Computed values

According to PBE0-D3(BJ)/SMD//B3LYP-D4 with no outer waters and a literature proton hydration energy, the aqueous half-reaction [MoF3(OH)(H2O)2] + e⁻ ⇌ [MoF3(OH)(H2O)2]⁻ (remark: the same calculation in ωB97M-V/SMD missed its lab check; the method's mean absolute error on like measurements is 0.38 V) has an E°_red (vs. SHE) of -0.73 V.

According to r2SCAN+rVV10, one Zn adatom on free-standing monolayer 1H-MoS2 with a 21.8° pentagon-heptagon tilt boundary containing S-S bonds (remark: this method missed its lab check; the saddle is unconfirmed) has a transition-state energy for penetration relative to the free atom of -0.06 eV, an energy of the penetration transition state referenced to bulk Zn of 1.62 eV and an energy at the through-sheet saddle point with respect to an adatom on the defect-free sheet of 0.13 eV.

At the DD-PBE0 on HSE06 geometries level, interstitial W in monoclinic HfO2 (P21/c) (charge -3, spin 1/2, about C1 symmetry, nucleus: Hf with 7 O at 2.06 to 2.35 Å and 1 W at 2.73 Å, 2.73 Å from the atom with the most spin) (remark: this charge is never the stable one) shows a net unpaired spin inside the atomic Voronoi polyhedron of 0.034 electrons.

According to DD-PBE0 on HSE06 geometries, the vacancy–oxygen complex (Vac_{Si}–O_{C}) in 3C-silicon carbide (3C host, spin-1 defect in charge state 0, symmetry close to C_3v) has a net unpaired spin on all carbon atoms combined of 1.89 electrons, a net unpaired spin on all oxygen atoms combined of 0.00 electrons and a net unpaired spin on all silicon atoms combined of 0.10 electrons.

At the rev-vdW-DF2//PBE0-D3(BJ) level, the gas-phase reaction SiH3OCH(CH3)2 → CH3CHCH2 + SiH3OH (remark: the same calculation in ωB97M-V missed its lab check on main-group barriers) shows an activation enthalpy ΔH‡ at 298 K, one step of 212.5 kJ/mol.

At the r2SCAN+rVV10 level, the reaction Si-O + H2O → Si-OH + H-O of one molecule with one Si-O bond in a-HfSiO4 (at one 1.68 Å bond picked for a low product, with the attacked Si bonded to 4 O, and the leaving O to 2 Si at an angle of 130° to the bond, in the product) (remark: a learned potential made the glass; other bonds change too) shows a Bader charge on Si at the site of attack of 3.23 e, a Bader charge of the leaving oxygen of -1.45 e, a Bader charge of the oxygen from the molecule of -1.54 e and a Bader charge of the transferred hydrogen of 0.64 e.

According to ωB97M-V//ωB97X-D3(BJ), the gas-phase dissociative electron attachment e⁻ + GaH2(NEt2) → GaH2 + NEt2⁻ (remark: not checked against measurements) has a thermodynamic energy threshold E_thr at 0 K of 2.69 eV.

According to ωB97X-D3(BJ), gaseous InBr3(PMe3) (name: tribromo(trimethylphosphine)indium) has an In Hirshfeld charge of 0.37 e, a Hirshfeld (stockholder) charge of each Br atom of -0.27 e and a Hirshfeld charge on the trimethylphosphine ligand of 0.45 e.